Calculated properties

* gas-phase reaction IrHF5 → IrF4 + HF: ωB97M-V//PBE0-D3(BJ) in PySCF (remark: not checked against measurements; a lower saddle may have been missed) activation enthalpy at 298 K (one step) 63.8 kJ/mol
* gas-phase reaction Ge(OtBu)4 + H2O → Ge(OH)(OtBu)3 + tBuOH: ωB97M-V//PBE0-D3(BJ) (remark: not checked against measurements; the barrier from the reactants' complex may be much higher) activation enthalpy at 298 K (one step, from separated reactants) 82.5 kJ/mol, Gibbs energy of activation at 298 K and 1 bar (one step, from separated reactants) 129 kJ/mol, Gibbs energy of activation at 500 K and 1 bar (one step, from separated reactants) 161 kJ/mol, Gibbs energy of activation at 700 K and 1 bar (one step, from separated reactants) 191 kJ/mol
* gas-phase abstraction Ru(C6H6)(chd) + H → Ru(cyclo[CH2CHCHCHCHCH])(C6H6) + H2, chd: 1,3-cyclohexadiene: r²SCAN-D4//ωB97X-D3(BJ) (remark: the same calculation in ωB97M-V missed its lab check on activation energies) activation enthalpy at 298 K (from separated reactants, doublet path) -16.5 kJ/mol
* gas-phase reaction SiMe3(OEt) → SiHMe3 + MeCHO: PBE0-D3(BJ) (remark: not checked against measurements) activation enthalpy at 298 K (one step) 286.7 kJ/mol, activation entropy at 298 K and 1 bar (one step) -9 J/(mol K)
* gas-phase reaction HF + cyclo[OSiH2OSiH2] → HOSiH2OSiH2F, second reactant: a molecular model of a siloxane ring of two Si; surface modeled: silica: PW6B95-D3(BJ)//ωB97X-D3(BJ) (remark: not checked against measurements) activation enthalpy at 298 K (from separated reactants, singlet path) 23.9 kJ/mol
* gas-phase reaction MoO2Br2 + Si(OH)(OSiH3)3 → MoO2(OH)Br + SiBr(OSiH3)3, second reactant: a molecular model of a lone silanol; surface modeled: silica: PBE0-D3(BJ)//ωB97X-D3(BJ) (remark: not checked against measurements) activation enthalpy at 298 K (from separated reactants, singlet path) 74.2 kJ/mol
* gas-phase reaction Zr(nPr)4 → ZrH(nPr)3 + propene: PBE0-D3(BJ)//ωB97M-V (remark: not checked against measurements; the saddle lies below the separated products) activation enthalpy at 298 K (one step) 93.9 kJ/mol
* the gas-phase ligand exchange MoH2Cp2 + Al(C2H5)3 → MoH(C2H5)Cp2 + AlH(C2H5)2: PW6B95-D3(BJ)//ωB97X-D3(BJ) (remark: not checked against measurements) activation enthalpy at 298 K (from separated reactants, singlet path) 117.4 kJ/mol
* the gas-phase reaction ZnMe2 + H2O → ZnMe(OH) + CH4: ωB97M(2)//PBE0-D3(BJ) (remark: not checked against measurements; the barrier from the reactants' complex may be much higher) activation enthalpy at 298 K (one step, from separated reactants) 82.6 kJ/mol
* gas-phase silylation Ta((CH3)3CN)(N(CH3)2)3 + Si2H6 → Ta((CH3)3CN)(N(CH3)2)2(SiH3) + SiH3N(CH3)2: PBE0-D3(BJ)//ωB97X-D3(BJ) (remark: not checked against measurements) activation enthalpy at 298 K (from separated reactants, singlet path) 43.5 kJ/mol
* gas-phase reaction InMe3 + NH3 → InMe2(NH2) + CH4: CCSD(T)//PBE0-D3(BJ) (remark: not checked against measurements; the barrier from the reactants' complex may be much higher) activation enthalpy at 298 K (one step, from separated reactants) 71.4 kJ/mol
* gas-phase reaction Ga(tBu)3 → GaH(tBu)2 + Me2C=CH2: r²SCAN-D4//PBE0-D3(BJ) (remark: the same calculation in ωB97M-V missed its lab check) activation enthalpy at 298 K (one step) 125.5 kJ/mol
* gas-phase protolysis Ru(EtCp)(dmpd) + N2H4 → Ru(NH2NH)(EtCp) + Hdmpd, Hdmpd: 2,4-dimethyl-1,3-pentadiene, dmpd: 2,4-dimethylpentadienyl: PBE0-D3(BJ)//ωB97X-D3(BJ) (remark: the same calculation in ωB97M-V missed its lab check on activation energies; the saddle lies below the separated products) activation enthalpy at 298 K (from separated reactants, singlet path) 70.1 kJ/mol
* gas-phase reaction Zr(NMe2)3(NEtMe) → ZrH(NMe2)3 + MeN=CHMe: ωB97M(2)//PBE0-D3(BJ) (remark: not checked against measurements; the saddle lies below the separated products) activation enthalpy at 298 K (one step) 157.9 kJ/mol
* the gas-phase reaction GaH2I → GaH + HI: ωB97M(2)//PBE0-D3(BJ) (remark: not checked against measurements) activation enthalpy at 298 K (one step) 208.7 kJ/mol
* gas-phase oxidative addition Rh(acac)(cod) + HCl → RhH(acac)(cod)Cl, acac: acetylacetonate, cod: 1,5-cyclooctadiene: r²SCAN-D4//ωB97X-D3(BJ) (remark: the same calculation in ωB97M-V missed its lab check on activation energies) activation enthalpy at 298 K (from separated reactants, singlet path) 27.3 kJ/mol
* gas-phase reaction between Ga(C₂H₅)₃ and OH yielding Ga(C₂H₄)(C₂H₅)₂ and H₂O by abstraction: r²SCAN-D4//ωB97X-D3(BJ) (remark: the same calculation in ωB97M-V missed its lab check on activation energies; the saddle lies below the separated products) activation enthalpy at 298 K (from separated reactants, doublet path) -147.3 kJ/mol
* the gas-phase reaction Mo(CO)5 + cyclo[NHSiH2NHSiH2] → MoH(cyclo[NSiH2NHSiH2])(CO)5, second reactant: a molecular model of a silazane ring of two Si; surface modeled: silicon nitride: PBE0-D3(BJ)//ωB97X-D3(BJ) (remark: not checked against measurements; a structure keeps a stray imaginary mode) activation enthalpy at 298 K (from separated reactants, singlet path) 84.5 kJ/mol
* the gas-phase ligand exchange Ti(CH3)Cl3 + SiH2Cl2 → TiCl4 + SiH2ClCH3: CCSD(T)//ωB97X-D3(BJ) (remark: not checked against measurements; its basis overbinds saddles with such heavy atoms, so the barrier is probably too low) activation enthalpy at 298 K (from separated reactants, singlet path) 110.9 kJ/mol
* gas-phase reaction Zn(OMe)2 + H2O → Zn(OH)(OMe) + MeOH: PBE0-D3(BJ) (remark: not checked against measurements; the saddle lies below the separated products; the reactants first form a complex; the barrier from the reactants' complex may be much higher) activation enthalpy at 298 K (one step, from separated reactants) -28.4 kJ/mol, activation entropy at 298 K and 1 bar (one step, from separated reactants) -148 J/(mol K)
* gas-phase reaction Rh(tfac)3 + H2 → RhH(tfac)2 + Htfac, tfac: trifluoroacetylacetonato: PBE0-D3(BJ) (remark: not checked against measurements; oxidative addition wasn't searched) activation enthalpy at 298 K (one step, from separated reactants) 150.0 kJ/mol, activation entropy at 298 K and 1 bar (one step, from separated reactants) -109 J/(mol K)
* gas-phase reaction SiH3(NsBu2) + H2O → SiH3(OH) + HNsBu2: ωB97M-V//PBE0-D3(BJ) (remark: not checked against measurements; the barrier from the reactants' complex may be much higher) activation enthalpy at 298 K (one step, from separated reactants) 67.4 kJ/mol, Gibbs energy of activation at 298 K and 1 bar (one step, from separated reactants) 120 kJ/mol, Gibbs energy of activation at 500 K and 1 bar (one step, from separated reactants) 154 kJ/mol, Gibbs energy of activation at 700 K and 1 bar (one step, from separated reactants) 189 kJ/mol
* gas-phase reaction SbH2(NEt2) → SbH + HNEt2: CCSD(T)//PBE0-D3(BJ) (remark: not checked against measurements; the products need a change of spin) activation enthalpy at 298 K (one step) 156.0 kJ/mol
* gas-phase reaction between SiHCl₃ and CH₃ yielding SiCl₃ and CH₄ by abstraction: PBE0-D3(BJ)//ωB97X-D3(BJ) (remark: the same calculation in ωB97M-V missed its lab check on activation energies) activation enthalpy at 298 K (from separated reactants, doublet path) 6.8 kJ/mol
* silyl-transfer reaction WF₆ + Si₂H₆ → W(SiH₃)F₅ + SiH₃F in the gas phase: PBE0-D3(BJ)//ωB97X-D3(BJ) (remark: not checked against measurements) activation enthalpy at 298 K (from separated reactants, singlet path) 189.8 kJ/mol
* gas-phase reaction TaHCl4 → TaCl3 + HCl: PBE0-D3(BJ) (remark: not checked against measurements; the saddle lies below the separated products) activation enthalpy at 298 K (one step) 241.2 kJ/mol, activation entropy at 298 K and 1 bar (one step) 20 J/(mol K)
* gas-phase reaction Al(OtBu)3 + H2S → Al(OtBu)2(SH) + tBuOH: ωB97M-V//PBE0-D3(BJ) (remark: not checked against measurements; the saddle lies below the separated products; the reactants first form a complex; the barrier from the reactants' complex may be much higher) activation enthalpy at 298 K (one step, from separated reactants) -23.4 kJ/mol, Gibbs energy of activation at 298 K and 1 bar (one step, from separated reactants) 23 kJ/mol, Gibbs energy of activation at 500 K and 1 bar (one step, from separated reactants) 54 kJ/mol, Gibbs energy of activation at 700 K and 1 bar (one step, from separated reactants) 85 kJ/mol
* gas-phase abstraction Ru(EtCp)2 + OH → Ru(cyclo[C(CHCH3)CHCHCHCH])(EtCp) + H2O: r²SCAN-D4//ωB97X-D3(BJ) (remark: the same calculation in ωB97M-V missed its lab check on activation energies) activation enthalpy at 298 K (from separated reactants, doublet path) -45.1 kJ/mol
* the gas-phase reaction GeCl3(OEt) → GeHCl3 + MeCHO: r²SCAN-D4//PBE0-D3(BJ) (remark: not checked against measurements) activation enthalpy at 298 K (one step) 256.0 kJ/mol
* gas-phase reaction Si(CH3)3(NHSi(CH3)3) + SiF(OH)(OSiH3)2 → Si(CH3)3(OSiF(OSiH3)2) + Si(CH3)3(NH2), second reactant: a molecular model of a silanol beside a fluoride; surface modeled: silica: PW6B95-D3(BJ)//ωB97X-D3(BJ) (remark: not checked against measurements) activation enthalpy at 298 K (from separated reactants, singlet path) 46.6 kJ/mol
* the gas-phase ligand exchange TaF5 + SiCl4 → TaClF4 + SiCl3F: PW6B95-D3(BJ)//ωB97X-D3(BJ) (remark: not checked against measurements) activation enthalpy at 298 K (from separated reactants, singlet path) 48.4 kJ/mol
* the gas-phase ligand exchange SiBr4 + SiH2Cl2 → SiBr3Cl + SiH2BrCl: CCSD(T)//ωB97X-D3(BJ) (remark: not checked against measurements; its basis overbinds saddles with such heavy atoms, so the barrier is probably too low) activation enthalpy at 298 K (from separated reactants, singlet path) 191.3 kJ/mol